Computed values

At the DFT-r2SCAN level, Ag2 I8 K1 Li4 Na1 in No. 8 shows a bulk modulus of 15 GPa. According to DFT-PBEsol, Ge1 Sc2 Te1 in No. 160 has a bulk modulus of 73 GPa. According to DFT-PBEsol, Bi4 Cd3 Mg1 Na2 Rb2 in No. 42 has a bulk modulus of 17 GPa. At the PET-OMat-S (machine-learned potential) level, galena (lead monosulfide) shows a bulk modulus of 49 GPa. In the lab, it shows a bulk modulus of 62 GPa (298 K, adiabatic). At the DFT-PBEsol level, Ge1 Ru5 Sc6 in No. 71 shows a bulk modulus of 147 GPa. At the DFT-PBEsol level, ordered Al₀.₅Ga₀.₅O in No. 44 (remark: doubtful: it relaxed to a cell whose proportions differ from the given one's by over 8%) shows a bulk modulus of 106 GPa. At the DFT-HSE06 level, V5W3 in Cmmm shows a bulk modulus of 250 GPa. At the PET-MAD-S 1.6 (machine-learned potential) level, Cd6 Hg1 Se2 Te8 Zn3 in No. 6 shows a bulk modulus of 42 GPa. According to PET-OMAD-S (machine-learned potential), ordered Hf₀.₅Ti₀.₅Te₂ in No. 74 has a bulk modulus of 38 GPa. At the SevenNet-l3i5+D3(BJ) (machine-learned potential) level, SnPt2O6 in C2/m shows a bulk modulus of 67 GPa. At the PET-OMAD-S (machine-learned potential) level, HfNbV2C4 in R3m shows a bulk modulus of 274 GPa. According to DFT-PBEsol, Mo5 Ta2 in No. 166 has a bulk modulus of 261 GPa. According to PET-OMAD-S (machine-learned potential), Ag4 Au1 Ca1 Mg1 in No. 119 has a bulk modulus of 80 GPa. At the DFT-PBEsol level, Au5 Lu2 Y1 in No. 38 shows a bulk modulus of 110 GPa. At the DFT-PBEsol level, C2 In1 P1 Ti4 in No. 187 shows a bulk modulus of 160 GPa. At the PET-OMat-S (machine-learned potential) level, Co2 Hf2 Zn1 in No. 71 shows a bulk modulus of 147 GPa. At the DFT-HSE06 level, melilite-type Sr₂CdGe₂OS₆ shows a bulk modulus of 43 GPa. At the PET-OMat-S (machine-learned potential) level, Pt4 Si4 Ti3 in No. 71 shows a bulk modulus of 179 GPa. At the PET-OMat-S+D3(BJ) (machine-learned potential) level, Cd4 S1 Se2 Te1 in No. 38 shows a bulk modulus of 48 GPa. According to DFT-PBEsol, Cu2 Hf4 La1 N8 Y1 in No. 38 has a bulk modulus of 211 GPa. At the MACE-MPA-0 (machine-learned potential) level, Ni2 Pt1 Sc3 in No. 123 shows a bulk modulus of 115 GPa. According to MACE-MPA-0 (machine-learned potential), Ag3 Al4 Co1 in No. 21 has a bulk modulus of 104 GPa. According to SevenNet-0 (machine-learned potential), PdAu4Al in Amm2 (remark: doubtful: it relaxed to a cell whose proportions differ from the given one's by over 8%) has a bulk modulus of 141 GPa. According to rigid-ion Morse (force field), SrCa3Zn4O8 in Pm has a bulk modulus of 83 GPa. At the rVV10 level, Hf1 Nb1 Te6 Ti1 in No. 8 shows a bulk modulus of 30 GPa. At the DFT (LDA) level, At1 Br3 in No. 36 shows a bulk modulus of 22 GPa. According to PET-OMAD-S (machine-learned potential), Ta4MoC4 in I4/m has a bulk modulus of 274 GPa. According to DFT-PBEsol, TiMnIrZn in F-43m has a bulk modulus of 197 GPa. According to rVV10, VPtS2Se2 in C2/m has a bulk modulus of 50 GPa. According to PET-OMAD-S (machine-learned potential), Cu2 Hg1 S4 Si1 in No. 121 has a bulk modulus of 81 GPa. At the DFT-PBEsol level, Ga1 Rh1 Zr4 in No. 97 shows a bulk modulus of 130 GPa. At the PET-OMat-S (machine-learned potential) level, InAl3P3As in Pm shows a bulk modulus of 72 GPa.